Computed values

Formula & Symmetry & Case & Theory & Remark & Result & measured \\
\hline
tetragonal Fe2Sb & P4/nmm, tetragonal & - & DFT (PBE) & not the ground state; doubtful & ρ 8.267 g/cc; mean nearest-neighbour distance 2.602 angstrom; Fe-site bond distance averaged over the first neighbor shell 2.657 angstrom & - \\
orthorhombic Ga3YN4 & Pmmm, orthorhombic & - & DFT (PBEsol) & - & ρ 6.797 g/cc; mean nearest-neighbour distance 2.141 angstrom; unit cell dimension a 3.095 angstrom; unit cell dimension b 4.548 angstrom; lattice parameter c 6.145 angstrom; average distance from the Ga site to its 6 nearest neighbors 2.188 angstrom & - \\
orthorhombic CsGeClI2 & Pmmm, orthorhombic & - & DFT (PBE) & - & ρ 4.200 g/cc; mean nearest-neighbour distance 3.084 angstrom; unit cell dimension a 4.500 angstrom; unit cell dimension b 5.253 angstrom; lattice parameter c 8.274 angstrom; average distance from the Ge site to its 2 nearest neighbors 2.627 angstrom & - \\
HfTaC2 & R-3m & - & DFT (PBEsol) & - & ρ 13.75 g/cc; mean nearest-neighbour distance 2.248 angstrom; unit cell dimension a 3.195 angstrom; average distance from the Hf site to its 6 nearest neighbors 2.292 angstrom & Ta0.5Hf0.5C (alloy, rock salt, Fm-3m): density = 13.6 g/cm³ (X-ray diffraction) \\
SrBaHf2O6 & P4/mmm & - & DFT (PBE) & - & ρ 7.763 g/cc; mean nearest-neighbour distance 2.256 angstrom; unit cell dimension a 5.898 angstrom; lattice parameter c 4.168 angstrom; average distance from the Hf site to its 6 nearest neighbors 2.085 angstrom & - \\
Tl2SnSe3 & P-1 & - & DFT (PBEsol) & - & ρ 7.208 g/cc; mean nearest-neighbour distance 2.734 angstrom; unit cell dimension a 6.475 angstrom; unit cell dimension b 7.182 angstrom; lattice parameter c 7.960 angstrom; Tl-site bond distance averaged over the first neighbor shell 3.509 angstrom & Tl2SnSe3 (orthorhombic, Pnma): density = 7.2 g/cm³ (calculated from X-ray cell) \\
cubic Rh3LuC & Pm-3m, cubic & - & DFT (PBEsol) & - & ρ 11.99 g/cc; mean nearest-neighbour distance 2.217 angstrom; unit cell dimension a 4.094 angstrom; average distance from the Lu site to its 12 nearest neighbors 2.895 angstrom & - \\
orthorhombic Cs2Se & Pnma, orthorhombic & initial space group P21/c & DFT (r2SCAN) & - & ρ 4.247 g/cc; mean nearest-neighbour distance 3.578 angstrom; unit cell dimension a 8.918 angstrom; unit cell dimension b 5.560 angstrom; lattice parameter c 10.88 angstrom; d_min(Cs–any atom) 3.535 angstrom & Cs2Se (phase not stated): density = 4.39 g/cm³ (pycnometric) \\
rhombohedral Ti2N & R-3m, rhombohedral & - & DFT (r2SCAN) & - & ρ 4.857 g/cc; mean nearest-neighbour distance 2.075 angstrom; unit cell dimension a 3.013 angstrom; lattice parameter c 14.32 angstrom; average distance from the Ti site to its 3 nearest neighbors 2.075 angstrom & Ti2N (P42/mnm): density = 4.91 g/cm³ (X-ray density) \\
orthorhombic SbB2N3 & Fmm2, orthorhombic & - & rev-vdW-DF2 & - & ρ 4.598 g/cc; mean nearest-neighbour distance 1.556 angstrom; unit cell dimension a 2.697 angstrom; unit cell dimension b 6.214 angstrom; lattice parameter c 15.98 angstrom; average distance from the Sb site to its 3 nearest neighbors 2.110 angstrom & - \\
tetragonal VO2 & I4/m, tetragonal & - & DFT (PBEsol) & - & ρ 3.917 g/cc; mean nearest-neighbour distance 1.843 angstrom; unit cell dimension a 9.998 angstrom; lattice parameter c 2.814 angstrom; d_min(V–any atom) 1.829 angstrom & a = 8.476, c = 3.824 Å (VO2 (A_H)); VO2 (monoclinic, P21/c): density = 4.65 g/cm³ (X-ray density) \\
tetragonal ZnGeAs2 & P-4m2, tetragonal & - & DFT (PBE) & - & ρ 5.074 g/cc; mean nearest-neighbour distance 2.470 angstrom; unit cell dimension a 4.048 angstrom; lattice parameter c 5.750 angstrom; d_min(Zn–any atom) 2.458 angstrom & ZnGeAs2 (chalcopyrite, I-42d): density = 5.32 g/cm³ \\
monoclinic Ga3AlP3As & Cm, monoclinic & - & DFT (PBE) & - & ρ 3.897 g/cc; mean nearest-neighbour distance 2.393 angstrom; unit cell dimension a 13.05 angstrom; unit cell dimension b 3.933 angstrom; lattice parameter c 6.814 angstrom; β (conventional cell) 100.0 degrees & - \\
hexagonal PbO & P6_3/mmc, hexagonal & - & DFT (PBEsol) & - & ρ 10.86 g/cc; mean nearest-neighbour distance 2.579 angstrom; lattice parameter c 6.269 angstrom; average distance from the Pb site to its 6 nearest neighbors 2.579 angstrom & PbO (phase not stated): density = 9.36 g/cm³ (given as specific gravity) \\
orthorhombic LiScSTe & Pmm2, orthorhombic & - & DFT (PBEsol) & - & ρ 4.045 g/cc; mean nearest-neighbour distance 2.497 angstrom; unit cell dimension a 4.172 angstrom; unit cell dimension b 4.965 angstrom; lattice parameter c 4.193 angstrom; average distance from the Li site to its 2 nearest neighbors 2.402 angstrom & - \\
monoclinic Sr4ICl7 & Pm, monoclinic & - & DFT-LDA & - & ρ 4.047 g/cc; mean nearest-neighbour distance 2.923 angstrom; unit cell dimension a 7.630 angstrom; unit cell dimension b 4.369 angstrom; lattice parameter c 8.931 angstrom; β (conventional cell) 90.98 degrees & - \\